Within transition-state theory on optB88-vdW//r2SCAN+rVV10, the reaction O-H* + Ru(cymene)(chd) → O-Ru(chd)(cymene·H)* (Ru(cymene)(chd) = (1,3-cyclohexadiene)(p-cymene)ruthenium) at a full inhibitor layer of (dimethylamino)trimethylsilane (bound by SiMe3(NMe2) + H* → SiC3H9* + C2H7N; 2.8 per nm²) on a-SiO2 slab with 4.1 surface OH per nm² (surface cell area 1.45 nm², p = 10 Pa) (remark: not checked against measurements; from a constrained structure, not a true saddle; includes a rearrangement of the surface; one patch of a glass that a learned potential made; the slab has a lower form; with estimated vibrations) is found to have a log10(k/s⁻¹) from the adsorbed state at 250 °C of -29.1.
The reaction N-H* + Hf(MeCp)2Me2 → N-Hf(MeCp)2Me* + CH4 (Hf(MeCp)2Me2 = dimethylbis(methylcyclopentadienyl)hafnium) at a full inhibitor layer of acetic acid (bound by AcOH + NH2* → C2H3O2* + NH3; 4.3 per nm²), less one molecule per cell, on amorphous Si3N4 with surface densities of 4.3 NH2 and 4.3 NH per nm² (surface cell area 1.16 nm², p = 10 Pa) was studied in transition-state theory on ωB97M-V//r2SCAN+rVV10 (remark: not checked against measurements; crowded by its periodic images; its edge-sharing tetrahedra may be unusually reactive; one patch of a glass that a learned potential made; the slab has a lower form; with estimated vibrations), where its log10(k/s⁻¹) from the adsorbed state at 250 °C equals -7.0.
The reaction C4H12NSi* + H2O → C4H13NOSi + H* at a full inhibitor layer of bis(dimethylamino)dimethylsilane (bound by SiMe2(NMe2)2 + H* → SiC4H12N* + C2H7N; 1.7 per nm²) on a-HfO2 slab with 6.7 surface OH per nm² (surface cell area 1.19 nm², p = 10 Pa) was studied in transition-state theory on rev-vdW-DF2//r2SCAN+rVV10 (remark: r2SCAN+rVV10 missed its lab check on layers' densities and losses; one patch of a glass that a learned potential made; the saddle covers only part of the step; with estimated vibrations), where its log10(k/s⁻¹) from the adsorbed state at 250 °C equals -2.1.
Within transition-state theory on rev-vdW-DF2//r2SCAN+rVV10, the reaction [C4H9S]* + Hf(NMe2)4 → NMe2* + [C4H9S]Hf(NMe2)3 (Hf(NMe2)4 = tetrakis(dimethylamido)hafnium) at a full inhibitor layer of butanethiol (bound by BuSH → C4H9S* + ½ H2; 5.7 per nm²) on clean Ru(0001) (surface cell area 1.57 nm², p = 10 Pa) (remark: not checked against measurements; a surface atom is drawn up, over an unknown barrier; an inhibitor lifts off the surface, over an unknown barrier; from a constrained structure, not a true saddle; with estimated vibrations) is found to have a log10(k/s⁻¹) from the adsorbed state at 250 °C of -43.7.
The reaction O-[C3H9Si]* + Hf(NMe2)4 → O-Hf(NMe2)3* + [C3H9Si]NMe2 (Hf(NMe2)4 = tetrakis(dimethylamido)hafnium) at a full inhibitor layer of (dimethylamino)trimethylsilane (bound by SiMe3(NMe2) + H* → SiC3H9* + C2H7N; 2.7 per nm²), less one molecule per cell, on a-Al2O3 slab with 7.2 surface OH per nm² (surface cell area 1.11 nm², p = 10 Pa) was studied in transition-state theory on ωB97M-V//r2SCAN+rVV10 (remark: not checked against measurements; one patch of a glass that a learned potential made; the slab has a lower form; with estimated vibrations), where its log10(k/s⁻¹) from the adsorbed state at 250 °C equals -0.9.